Relaxed structures from a DFT study of these cases:
- an O vacancy with added N near the interface of SiO2 on Si(001) (model 3)
- an O vacancy near the interface of SiO2 on Si(001) (model 3)

They can include metastable forms and reference structures, such as a clean host or a free molecule. Learned potentials proposed many of the starting structures, and made any amorphous part.

A periodic cell (H6NO68Si133, charge -1), relaxed in r2SCAN:
208
Lattice="10.8886 0 0 0 10.8886 0 0.5359 0.1607 30.0152" pbc="T T T"
O 2.81 8.19 0.146
O 8.315 2.705 0.239
Si 4.4 4.105 0.633
Si 1.655 7.098 0.601
Si 3.929 9.313 0.622
Si 1.286 1.283 0.712
Si 9.14 9.1 0.739
Si 7.245 1.563 0.771
Si 9.431 3.773 0.828
Si 7.451 7.378 0.762
Si 2.816 5.408 1.844
Si 5.575 8.208 1.937
Si 2.83 0.033 1.967
Si 8.321 5.518 1.963
Si 0.089 8.205 1.964
Si 5.674 2.77 2.057
Si 8.296 10.843 2.093
Si 0.039 2.613 2.171
Si 4.225 1.384 3.329
Si 1.484 4.083 3.317
Si 4.218 6.762 3.258
Si 1.454 9.566 3.343
Si 6.982 4.164 3.397
Si 9.712 6.789 3.374
Si 6.837 9.564 3.407
Si 9.626 1.265 3.517
Si 2.849 8.152 4.634
Si 2.852 2.737 4.691
Si 0.159 5.431 4.735
Si 5.554 5.469 4.719
Si 8.275 8.165 4.689
Si 5.529 0.039 4.765
Si 8.289 2.737 4.759
Si 0.141 10.845 4.814
Si 1.498 1.374 6.09
Si 6.91 1.393 6.111
Si 4.204 4.096 6.073
Si 9.677 4.074 6.099
Si 1.515 6.814 6.065
Si 6.924 6.821 6.082
Si 4.17 9.516 6.063
Si 9.626 9.494 6.109
Si 8.292 5.439 7.429
Si 2.857 5.456 7.447
Si 11.014 8.143 7.437
Si 5.553 8.183 7.437
Si 2.833 10.883 7.442
Si 0.134 2.713 7.465
Si 5.555 2.75 7.454
Si 8.281 10.896 7.452
Si 4.193 1.376 8.783
Si 9.646 1.358 8.831
Si 1.499 4.08 8.806
Si 6.936 4.093 8.815
Si 4.212 6.817 8.824
Si 9.66 6.783 8.794
Si 1.465 9.523 8.803
Si 6.904 9.548 8.807
Si 8.278 8.15 10.12
Si 2.863 2.727 10.171
Si 8.279 2.725 10.194
Si 11.015 5.419 10.155
Si 5.586 5.454 10.178
Si 2.833 8.183 10.176
Si 5.539 10.933 10.151
Si 11.009 10.875 10.183
Si 1.506 1.356 11.523
Si 4.238 4.084 11.541
Si 9.663 4.084 11.547
Si 1.491 6.764 11.514
Si 6.95 6.817 11.537
Si 9.612 9.491 11.496
Si 4.183 9.594 11.519
Si 6.867 1.39 11.552
Si 10.946 8.075 12.826
Si 5.57 8.234 12.816
Si 8.202 10.833 12.82
Si 11.047 2.712 12.868
Si 8.3 5.442 12.921
Si 2.9 5.45 12.891
Si 2.849 10.93 12.95
Si 5.552 2.765 12.992
Si 9.581 1.313 14.075
Si 1.426 9.428 14.109
Si 1.566 4.048 14.233
Si 4.281 6.892 14.195
Si 9.642 6.781 14.326
Si 6.875 9.521 14.281
Si 4.186 1.42 14.401
Si 6.941 4.16 14.354
Si 10.87 10.726 15.37
Si 8.351 2.673 15.539
Si 2.809 8.174 15.504
Si 11.092 5.388 15.575
Si 5.714 5.735 15.657
Si 8.235 8.152 15.663
Si 5.577 10.92 15.701
Si 3.066 3.013 15.784
O 1.059 0.843 16.087
Si 10.108 3.634 16.759
Si 1.776 6.567 16.874
Si 4.008 9.611 16.887
Si 9.397 9.722 16.893
Si 7.274 1.153 16.975
Si 4.239 4.624 16.983
Si 0.812 1.984 17.21
O 2.315 2.589 17.236
Si 6.904 7.051 17.279
O 2.97 5.617 17.418
O 8.353 10.877 17.407
H 3.099 10.526 17.635
H 9.738 4.017 18.132
N 5.079 4.046 18.233
O 1.065 7.241 18.177
O 9.979 8.998 18.249
O 6.884 1.945 18.325
Si 5.385 8.503 18.38
O 11.183 1.193 18.529
Si 6.372 3.39 18.939
O 7.713 4.374 19.042
O 9.577 6.433 18.971
Si 10.617 7.679 18.954
Si 8.015 5.959 19.163
O 5.986 9.796 19.234
O 4.743 7.515 19.534
Si 10.953 1.219 20.121
O 9.372 1.174 20.521
O 6.022 3.017 20.491
O 11.059 8.114 20.453
O 0.745 2.572 20.648
O 7.731 6.347 20.742
Si 5.673 10.378 20.72
O 0.736 10.754 20.735
O 4.683 0.76 20.805
O 3.344 2.972 21.007
Si 4.568 7.652 21.138
Si 4.797 2.322 21.245
O 1.627 4.939 21.39
Si 10.965 9.426 21.391
O 7.072 10.851 21.355
Si 1.858 3.32 21.536
O 3.04 7.267 21.51
Si 8.619 0.245 21.622
O 4.957 9.175 21.555
O 9.393 9.712 21.672
O 5.508 6.649 21.983
Si 7.013 6.104 22.173
Si 2.34 6.054 22.314
O 7.005 4.555 22.671
O 5.211 2.505 22.819
O 0.82 9.149 22.796
O 1.587 2.792 23.043
O 8.741 0.966 23.061
O 3.481 5.239 23.126
O 1.332 6.658 23.424
O 7.697 6.972 23.37
Si 6.215 3.494 23.616
H 2.059 3.193 23.778
Si 0.674 8.034 23.949
O 10.023 7.736 24.255
Si 8.092 1.205 24.507
O 7.223 2.568 24.483
O 5.355 4.366 24.686
Si 3.932 5.114 24.657
Si 8.582 7.214 24.696
O 7.185 10.798 24.927
O 2.763 4.199 25.323
O 4.04 6.569 25.342
O 1.363 8.564 25.299
O 9.323 1.411 25.54
O 8.723 5.809 25.514
O 7.964 8.359 25.678
O 5.444 8.82 25.73
H 2.811 10.575 25.83
Si 6.89 9.548 25.922
O 0.76 2.681 26.157
Si 4.545 7.655 26.43
Si 2.14 9.416 26.428
Si 10.16 2.226 26.645
Si 2.038 3.558 26.611
O 9.36 3.603 26.985
Si 8.969 5.182 26.985
O 3.255 8.403 27.07
O 3.115 2.603 27.345
O 5.287 4.142 27.426
O 6.935 10.17 27.427
O 5.4 6.826 27.543
O 1.092 9.953 27.545
O 1.63 4.772 27.589
O 5.375 1.435 27.735
O 10.181 6.023 27.691
O 7.603 5.35 27.829
O 10.363 1.194 27.888
Si 4.568 2.806 28.015
Si 6.021 5.435 28.101
Si 6.152 0.219 28.488
Si 0.575 5.52 28.553
Si 11.028 10.762 28.571
O 9.916 9.741 29.178
O 1.372 6.721 29.286
H 7.7 7.302 29.343
O 5.092 10.181 29.294
O 7.208 0.918 29.485
O 4.419 3.096 29.604
O 10.907 4.441 29.61
H 2.339 2.389 29.734
O 5.766 5.345 29.708
O 0.969 0.323 29.881

A periodic cell (H6NO68Si133, net moment 1 μB), relaxed in r2SCAN:
208
Lattice="10.8886 0 0 0 10.8886 0 0.5359 0.1607 30.0152" pbc="T T T"
O 8.322 2.701 0.243
O 2.814 8.188 0.15
Si 4.4 4.104 0.63
Si 1.66 7.096 0.602
Si 3.934 9.311 0.623
Si 1.286 1.283 0.714
Si 9.142 9.095 0.74
Si 7.25 1.56 0.769
Si 9.436 3.771 0.83
Si 7.453 7.374 0.764
Si 2.82 5.407 1.847
Si 5.578 8.205 1.94
Si 2.831 0.031 1.967
Si 8.324 5.515 1.964
Si 0.092 8.203 1.965
Si 5.676 2.767 2.053
Si 8.3 10.84 2.093
Si 0.045 2.614 2.176
Si 4.229 1.382 3.327
Si 1.49 4.083 3.321
Si 4.222 6.758 3.261
Si 1.457 9.563 3.344
Si 6.984 4.16 3.397
Si 9.715 6.786 3.374
Si 6.842 9.561 3.408
Si 9.631 1.261 3.518
Si 2.852 8.149 4.635
Si 2.857 2.734 4.692
Si 0.163 5.429 4.736
Si 5.558 5.463 4.722
Si 8.28 8.162 4.689
Si 5.532 0.037 4.764
Si 8.292 2.733 4.758
Si 0.145 10.841 4.815
Si 1.504 1.371 6.09
Si 6.915 1.388 6.111
Si 4.209 4.089 6.077
Si 9.681 4.071 6.098
Si 1.519 6.811 6.066
Si 6.929 6.818 6.081
Si 4.174 9.513 6.062
Si 9.63 9.489 6.11
Si 8.296 5.436 7.428
Si 2.86 5.453 7.447
Si 11.017 8.139 7.439
Si 5.558 8.18 7.435
Si 2.837 10.879 7.441
Si 0.139 2.71 7.463
Si 5.56 2.741 7.458
Si 8.286 10.892 7.451
Si 4.197 1.363 8.789
Si 9.652 1.354 8.828
Si 1.504 4.075 8.805
Si 6.94 4.09 8.812
Si 4.218 6.816 8.822
Si 9.663 6.778 8.796
Si 1.469 9.521 8.802
Si 6.909 9.541 8.807
Si 8.283 8.147 10.122
Si 2.867 2.722 10.169
Si 8.283 2.721 10.186
Si 11.021 5.415 10.155
Si 5.591 5.452 10.175
Si 2.837 8.18 10.174
Si 5.546 10.918 10.158
Si 11.012 10.871 10.182
Si 1.512 1.351 11.521
Si 6.879 1.383 11.546
Si 4.243 4.08 11.535
Si 9.665 4.078 11.539
Si 1.494 6.767 11.511
Si 6.955 6.811 11.539
Si 9.617 9.49 11.498
Si 4.188 9.576 11.53
Si 10.953 8.079 12.828
Si 5.582 8.218 12.836
Si 8.208 10.831 12.825
Si 11.037 2.696 12.859
Si 2.901 5.446 12.882
Si 8.312 5.441 12.915
Si 2.853 10.924 12.948
Si 5.566 2.763 12.979
Si 9.585 1.305 14.089
Si 1.434 9.428 14.115
Si 1.531 4.066 14.206
Si 4.268 6.875 14.214
Si 6.971 4.135 14.345
Si 9.646 6.783 14.323
Si 6.879 9.526 14.29
Si 4.219 1.403 14.384
Si 10.886 10.73 15.38
Si 2.813 8.178 15.518
Si 8.366 2.664 15.563
Si 11.082 5.393 15.585
Si 5.785 5.737 15.646
Si 3.014 2.972 15.699
Si 8.243 8.155 15.656
Si 5.585 10.918 15.725
O 1.068 0.861 16.096
Si 10.116 3.639 16.782
Si 4.16 4.61 16.888
Si 1.763 6.578 16.879
Si 4.005 9.615 16.903
Si 9.415 9.716 16.906
Si 7.29 1.143 17
Si 0.828 1.998 17.229
O 2.342 2.61 17.207
Si 6.915 7.066 17.291
O 2.969 5.609 17.414
O 8.371 10.868 17.42
H 3.09 10.525 17.648
N 5.237 4.016 17.924
H 9.752 4.026 18.155
O 1.08 7.229 18.201
O 10.001 8.993 18.254
O 6.921 1.921 18.376
Si 5.383 8.507 18.391
O 0.333 1.209 18.551
Si 6.41 3.391 18.887
O 7.702 4.401 19.023
O 9.588 6.441 18.985
Si 10.635 7.683 18.978
Si 8.026 5.985 19.178
O 6.002 9.795 19.229
O 4.757 7.505 19.538
Si 10.932 1.229 20.139
O 5.846 3.15 20.381
O 9.343 1.157 20.496
O 11.078 8.127 20.468
O 4.692 0.793 20.73
O 0.668 2.604 20.678
O 7.724 6.356 20.745
Si 5.665 10.396 20.706
O 0.723 10.774 20.759
O 3.259 2.945 21.007
Si 4.559 7.668 21.144
Si 4.735 2.345 21.21
O 1.6 4.96 21.399
Si 10.96 9.437 21.412
O 7.054 10.863 21.362
O 3.033 7.27 21.498
O 4.92 9.206 21.529
Si 8.608 0.236 21.622
Si 1.792 3.34 21.566
O 9.378 9.7 21.657
O 5.511 6.686 21.994
Si 7.007 6.115 22.185
Si 2.332 6.068 22.322
O 6.987 4.554 22.64
O 5.219 2.509 22.755
O 0.809 9.166 22.815
O 8.753 0.957 23.054
O 1.529 2.823 23.072
O 3.478 5.24 23.115
O 1.343 6.679 23.438
O 7.703 6.963 23.38
Si 6.206 3.488 23.591
H 1.989 3.231 23.813
Si 0.671 8.047 23.97
O 10.021 7.734 24.258
O 7.212 2.554 24.445
Si 8.094 1.198 24.5
O 5.339 4.342 24.663
Si 3.925 5.108 24.651
Si 8.585 7.209 24.711
O 7.19 10.79 24.918
O 2.749 4.199 25.312
O 4.051 6.561 25.335
O 1.355 8.579 25.316
O 9.318 1.421 25.533
O 8.726 5.803 25.522
O 7.965 8.356 25.684
O 5.445 8.816 25.722
H 2.823 10.576 25.845
Si 6.889 9.546 25.921
O 0.759 2.679 26.158
Si 4.55 7.65 26.426
Si 2.149 9.42 26.444
Si 10.158 2.224 26.647
Si 2.036 3.557 26.611
O 9.361 3.599 26.993
Si 8.972 5.178 26.995
O 3.26 8.392 27.069
O 3.12 2.605 27.336
O 5.292 4.143 27.421
O 6.933 10.172 27.423
O 5.409 6.825 27.537
O 1.634 4.772 27.589
O 1.109 9.955 27.568
O 5.378 1.435 27.736
O 10.185 6.021 27.697
O 7.608 5.348 27.838
O 10.359 1.184 27.882
Si 4.571 2.808 28.012
Si 6.024 5.434 28.102
Si 6.154 0.22 28.489
Si 0.581 5.519 28.556
Si 11.027 10.761 28.579
O 9.916 9.734 29.179
O 1.378 6.72 29.289
H 7.7 7.298 29.346
O 5.097 10.181 29.298
O 7.213 0.916 29.485
O 4.417 3.099 29.601
O 10.915 4.439 29.616
H 2.342 2.382 29.732
O 5.763 5.347 29.708
O 0.95 0.33 29.898

A periodic cell (H6NO68Si133, net moment 1 μB), relaxed in r2SCAN:
208
Lattice="10.8886 0 0 0 10.8886 0 0.5359 0.1607 30.0152" pbc="T T T"
O 2.816 8.204 0.137
O 8.325 2.717 0.244
Si 4.404 4.107 0.646
Si 1.662 7.112 0.596
Si 3.932 9.329 0.615
Si 1.288 1.297 0.705
Si 9.153 9.1 0.745
Si 7.257 1.574 0.774
Si 9.438 3.783 0.842
Si 7.461 7.386 0.761
Si 2.824 5.422 1.84
Si 5.585 8.226 1.925
Si 2.837 0.051 1.959
Si 8.333 5.533 1.966
Si 0.105 8.218 1.968
Si 5.689 2.781 2.062
Si 8.316 10.855 2.087
Si 0.055 2.627 2.174
Si 4.233 6.78 3.245
Si 4.238 1.397 3.323
Si 1.5 4.101 3.315
Si 1.47 9.584 3.338
Si 6.998 4.18 3.395
Si 9.729 6.802 3.372
Si 6.853 9.58 3.395
Si 9.643 1.276 3.513
Si 2.872 8.173 4.621
Si 2.875 2.759 4.684
Si 8.312 2.756 4.749
Si 0.181 5.45 4.729
Si 5.575 5.494 4.706
Si 8.296 8.187 4.677
Si 5.551 0.058 4.754
Si 0.163 10.864 4.808
Si 4.194 9.536 6.048
Si 1.523 1.396 6.078
Si 6.934 1.414 6.096
Si 4.232 4.122 6.059
Si 9.703 4.093 6.088
Si 1.541 6.837 6.051
Si 6.949 6.844 6.067
Si 9.647 9.514 6.097
Si 5.592 2.783 7.435
Si 2.888 5.485 7.43
Si 8.324 5.467 7.41
Si 0.154 8.169 7.419
Si 5.583 8.209 7.419
Si 2.864 10.909 7.423
Si 8.309 10.924 7.435
Si 0.165 2.738 7.452
Si 4.224 1.412 8.753
Si 9.679 1.382 8.814
Si 1.535 4.108 8.784
Si 6.979 4.121 8.797
Si 4.246 6.847 8.806
Si 9.695 6.808 8.773
Si 1.495 9.552 8.779
Si 6.932 9.576 8.785
Si 5.573 0.089 10.114
Si 2.898 2.757 10.147
Si 11.06 5.451 10.131
Si 8.318 8.184 10.089
Si 8.331 2.761 10.179
Si 5.627 5.483 10.151
Si 2.865 8.22 10.151
Si 11.048 10.906 10.163
Si 1.545 1.39 11.504
Si 6.91 1.423 11.515
Si 4.281 4.111 11.51
Si 9.736 4.109 11.532
Si 1.531 6.8 11.49
Si 6.994 6.849 11.497
Si 9.656 9.518 11.468
Si 4.2 9.659 11.475
Si 5.615 8.312 12.724
Si 10.99 8.112 12.806
Si 8.261 10.881 12.778
Si 2.868 0.083 12.944
Si 0.236 2.744 12.88
Si 2.95 5.484 12.854
Si 8.37 5.481 12.869
Si 5.59 2.785 12.956
Si 9.634 1.344 14.063
Si 4.296 7.005 14.088
Si 1.433 9.479 14.113
Si 6.925 9.557 14.206
Si 1.661 4.093 14.251
Si 7.015 4.174 14.268
Si 9.684 6.818 14.301
Si 4.24 1.44 14.393
Si 5.848 5.879 15.419
Si 10.834 10.721 15.4
Si 8.406 2.71 15.511
Si 2.845 8.226 15.478
Si 11.141 5.418 15.557
Si 8.165 8.113 15.581
Si 5.63 10.917 15.652
Si 3.153 3.014 15.842
O 1.021 0.802 16.184
Si 10.159 3.664 16.75
Si 4.367 4.782 16.83
Si 1.822 6.608 16.84
Si 7.266 1.212 16.913
Si 4.118 9.586 16.871
Si 9.282 9.697 16.912
Si 0.842 1.992 17.267
O 2.365 2.583 17.261
O 3.077 5.68 17.358
O 8.312 10.929 17.438
Si 6.451 6.335 17.723
H 3.243 10.498 17.664
H 9.728 4.079 18.096
N 5.606 4.744 18.058
O 1.079 7.248 18.141
O 6.707 2.123 18.157
O 9.942 8.979 18.232
Si 5.278 8.317 18.448
O 0.345 1.262 18.622
Si 6.443 3.534 18.938
Si 10.643 7.691 18.943
O 9.611 6.434 19.016
O 6.012 9.559 19.29
O 7.859 4.248 19.377
Si 8.126 5.874 19.38
O 4.366 7.562 19.589
Si 10.881 1.214 20.192
O 5.601 3.147 20.244
O 11.125 8.139 20.417
O 9.281 1.073 20.474
O 4.701 0.697 20.643
Si 5.651 10.277 20.715
O 0.528 2.59 20.815
O 0.693 10.773 20.826
O 7.865 6.346 20.925
O 3.134 2.756 21.067
Si 4.651 2.237 21.16
Si 4.426 7.65 21.204
O 1.595 4.901 21.448
Si 10.957 9.395 21.419
O 7.028 10.778 21.372
Si 8.585 0.144 21.617
O 4.883 9.156 21.614
O 9.362 9.614 21.637
Si 1.716 3.276 21.653
O 2.941 7.276 21.697
O 5.468 6.601 21.853
Si 6.944 6.078 22.236
Si 2.27 6.002 22.421
O 6.914 4.5 22.624
O 5.228 2.407 22.671
O 0.78 9.066 22.826
O 8.767 0.86 23.048
O 1.468 2.815 23.178
O 3.457 5.184 23.157
O 1.242 6.56 23.532
O 7.475 6.919 23.516
Si 6.171 3.391 23.552
H 1.948 3.228 23.903
Si 0.562 7.958 23.983
O 9.884 7.682 24.151
O 7.204 2.477 24.387
Si 8.106 1.14 24.486
O 5.296 4.192 24.657
Si 3.932 5.04 24.682
Si 8.495 7.167 24.747
O 7.211 10.737 24.928
O 4.13 6.499 25.334
O 2.73 4.183 25.356
O 1.174 8.485 25.37
O 9.322 1.415 25.516
O 8.71 5.762 25.537
O 5.434 8.811 25.749
H 2.732 10.458 25.704
O 7.954 8.314 25.763
Si 6.887 9.522 25.957
O 0.745 2.675 26.201
Si 4.545 7.625 26.425
Si 2.074 9.349 26.402
Si 10.139 2.207 26.656
Si 2.025 3.543 26.657
O 9.33 3.571 27.015
Si 8.959 5.153 27.015
O 3.206 8.331 27.005
O 3.115 2.589 27.367
O 5.265 4.166 27.431
O 6.935 10.178 27.442
O 1.643 4.77 27.625
O 5.395 6.84 27.571
O 1.122 9.959 27.564
O 5.398 1.458 27.73
O 10.18 6 27.696
O 10.33 1.156 27.88
O 7.596 5.346 27.855
Si 4.573 2.815 28.024
Si 6.013 5.444 28.122
Si 6.154 0.237 28.494
Si 0.578 5.527 28.569
Si 11.031 10.751 28.577
O 9.933 9.716 29.179
O 1.364 6.743 29.288
H 7.719 7.309 29.341
O 5.08 10.207 29.288
O 7.211 0.926 29.496
O 4.433 3.096 29.615
O 10.919 4.452 29.632
H 2.338 2.4 29.724
O 5.766 5.353 29.727
O 0.954 0.342 29.887

A periodic cell (H6NO68Si133, charge +1), relaxed in r2SCAN:
208
Lattice="10.8886 0 0 0 10.8886 0 0.5359 0.1607 30.0152" pbc="T T T"
O 8.344 2.685 0.246
O 2.837 8.172 0.155
Si 4.417 4.097 0.625
Si 1.681 7.083 0.61
Si 3.954 9.296 0.63
Si 1.309 1.272 0.709
Si 9.169 9.085 0.747
Si 7.271 1.546 0.773
Si 9.455 3.758 0.83
Si 7.478 7.364 0.773
Si 2.843 5.394 1.857
Si 2.849 0.015 1.971
Si 8.346 5.502 1.972
Si 0.118 8.193 1.978
Si 5.602 8.191 1.95
Si 5.696 2.759 2.052
Si 8.327 10.83 2.103
Si 0.066 2.599 2.175
Si 4.251 1.367 3.326
Si 1.511 4.066 3.324
Si 4.249 6.741 3.277
Si 7.007 4.146 3.406
Si 9.739 6.772 3.381
Si 6.869 9.547 3.414
Si 1.484 9.553 3.36
Si 9.66 1.251 3.529
Si 2.88 2.716 4.692
Si 0.188 5.415 4.74
Si 5.586 5.445 4.743
Si 2.882 8.136 4.65
Si 8.308 8.149 4.698
Si 5.558 0.025 4.767
Si 8.32 2.723 4.771
Si 0.178 10.836 4.836
Si 1.543 1.365 6.117
Si 6.943 1.37 6.117
Si 4.228 4.058 6.087
Si 9.71 4.065 6.113
Si 1.544 6.793 6.074
Si 6.963 6.807 6.098
Si 4.211 9.501 6.077
Si 9.661 9.476 6.12
Si 0.157 8.122 7.45
Si 0.176 2.716 7.486
Si 5.58 2.707 7.47
Si 2.884 5.431 7.451
Si 8.331 5.43 7.451
Si 5.596 8.171 7.457
Si 2.883 10.865 7.466
Si 8.314 10.877 7.46
Si 4.257 1.318 8.842
Si 9.681 1.349 8.823
Si 1.535 4.083 8.848
Si 6.947 4.077 8.802
Si 4.244 6.788 8.816
Si 9.697 6.777 8.83
Si 1.508 9.498 8.807
Si 6.958 9.526 8.839
Si 2.92 2.709 10.181
Si 8.29 2.714 10.161
Si 5.615 5.441 10.179
Si 11.056 5.442 10.216
Si 2.874 8.143 10.173
Si 8.319 8.138 10.175
Si 5.61 10.862 10.242
Si 11.04 10.854 10.164
Si 1.551 1.32 11.486
Si 9.624 4.094 11.512
Si 9.67 9.503 11.529
Si 6.964 1.378 11.591
Si 4.285 4.074 11.558
Si 1.538 6.811 11.591
Si 6.962 6.789 11.565
Si 4.256 9.436 11.574
Si 11.009 2.682 12.735
Si 2.948 5.438 12.921
Si 11.018 8.176 12.925
Si 2.911 10.85 12.867
Si 8.304 10.838 12.899
Si 5.654 2.786 12.994
Si 8.304 5.451 12.951
Si 5.599 8.066 12.993
Si 9.739 1.328 14.149
Si 1.421 4.072 14.056
Si 4.291 1.306 14.231
Si 9.638 6.843 14.309
Si 1.55 9.515 14.251
Si 6.923 9.519 14.298
Si 7.03 4.128 14.447
Si 4.314 6.654 14.456
Si 2.694 2.598 15.314
Si 11.038 5.414 15.517
Si 0.297 0.13 15.565
Si 8.503 2.674 15.589
Si 2.88 8.136 15.59
Si 8.342 8.269 15.691
Si 5.614 10.911 15.706
Si 5.742 5.385 16.054
O 1.459 1.462 16.2
Si 1.682 6.562 16.833
Si 7.299 1.205 16.949
Si 10.144 3.767 16.9
Si 4.04 9.634 16.932
Si 9.531 9.894 16.994
Si 3.371 3.914 17.161
N 5.092 4.203 17.291
O 2.766 5.417 17.273
Si 6.924 7.135 17.252
O 8.4 0.093 17.483
Si 0.985 2.344 17.619
H 3.083 10.562 17.606
O 6.708 2.096 18.192
O 2.41 2.975 18.171
H 9.62 4.222 18.196
O 1.016 7.179 18.178
O 10.046 9.069 18.306
Si 5.415 8.525 18.401
O 0.339 1.219 18.58
Si 6.12 3.574 18.565
O 7.379 4.566 18.892
O 9.511 6.493 18.974
Si 10.61 7.691 18.986
Si 7.921 6.107 19.148
O 6.102 9.772 19.239
O 4.782 7.502 19.525
O 5.196 3.398 19.875
Si 10.839 1.201 20.175
O 9.242 1.074 20.449
O 4.737 0.864 20.479
O 11.094 8.095 20.47
O 0.48 2.615 20.717
O 7.675 6.426 20.725
Si 5.64 10.43 20.659
O 0.654 10.763 20.784
Si 4.587 2.394 21.001
Si 4.518 7.716 21.123
O 3.039 2.729 21.194
O 1.575 4.948 21.344
O 3.006 7.249 21.434
O 4.774 9.293 21.437
Si 10.914 9.399 21.416
O 6.98 10.847 21.438
Si 8.556 0.157 21.621
Si 1.608 3.333 21.631
O 9.312 9.612 21.592
O 5.503 6.818 22.027
Si 6.989 6.204 22.185
Si 2.314 6.053 22.277
O 5.377 2.568 22.397
O 6.979 4.628 22.563
O 0.756 9.158 22.821
O 8.816 0.848 23.046
O 1.206 2.966 23.144
O 3.463 5.222 23.056
Si 6.226 3.477 23.432
O 1.343 6.672 23.399
O 7.713 6.998 23.389
H 1.714 3.318 23.883
Si 0.672 8.025 23.972
O 7.22 2.516 24.261
O 10.038 7.688 24.289
Si 8.107 1.177 24.457
O 5.284 4.197 24.535
Si 3.924 5.058 24.591
Si 8.589 7.204 24.737
O 7.189 10.795 24.915
O 2.724 4.205 25.282
O 4.141 6.499 25.282
O 1.389 8.565 25.292
O 9.305 1.459 25.501
O 8.696 5.792 25.538
O 7.989 8.369 25.695
O 5.464 8.796 25.696
Si 6.896 9.545 25.919
H 2.871 10.538 25.867
O 0.774 2.671 26.157
Si 4.588 7.605 26.387
Si 2.182 9.379 26.443
Si 10.169 2.214 26.632
Si 2.051 3.554 26.604
O 9.381 3.589 27
Si 8.99 5.166 27.007
O 3.281 8.317 27.031
O 3.154 2.608 27.305
O 5.335 4.131 27.399
O 6.933 10.162 27.422
O 5.454 6.805 27.508
O 1.66 4.761 27.594
O 1.139 9.908 27.567
O 5.398 1.426 27.739
O 10.216 6.013 27.682
O 10.369 1.137 27.836
O 7.643 5.33 27.878
Si 4.599 2.805 27.997
Si 6.054 5.421 28.1
Si 6.167 0.21 28.495
Si 0.603 5.509 28.556
Si 11.053 10.735 28.561
O 9.947 9.717 29.185
O 1.397 6.706 29.299
O 5.112 10.172 29.307
H 7.723 7.29 29.356
O 7.232 0.897 29.493
O 4.436 3.102 29.584
O 10.926 4.432 29.613
H 2.381 2.384 29.747
O 5.766 5.348 29.702
O 0.979 0.336 29.867
